DFT results

Nb5Te4/3C-SiC(110) contact; r2SCAN with HSE06 band edges (remark: this method failed its lab check); electron barrier: 0.55 eV; hole barrier: 1.68 eV
interface of AlAs1−xPx (x = 0.5) with gallium arsenide, coherently strained to (001)-oriented GaAs0.875P0.125; HSE06 with spin–orbit coupling; electron barrier from the first layer into the second: 0.168 eV; hole barrier from the first layer into the second: -0.802 eV; theoretical first layer's gap: 1.969 eV; theoretical second layer's gap: 1.335 eV
largely disordered SrTa/amorphous zirconia, with 7 interfacial O atoms per nm²; r2SCAN (remark: a learned potential made the glass); work function of the parted electrode: 2.905 eV
RhIn/diamond(110) contact; r2SCAN; interface energy: 4.36 J/m²
PtTe on GaN(0001); r2SCAN; interface energy: 0.86 J/m²
P42/mnm magnesium tantalate (101)/Fm-3m potassium hexachlorostannate (100) interface; r2SCAN+rVV10; work of separation: 0.27 J/m²; shortest distance across: 2.44 Å; interface dipole: 0.57 eV
amorphous Ga0.8Zr0.2O0.97N0.42 on 4H-SiC; r2SCAN (remark: a learned potential made the glass); insulator density: 5.062 g/cm³; insulator's optical permittivity: 4.237
amorphous SiTiO4 gate dielectric on InGaP2; dielectric-dependent PBE0 (remark: a learned potential made the glass; this method failed its lab check); theoretical insulator gap: 6.579 eV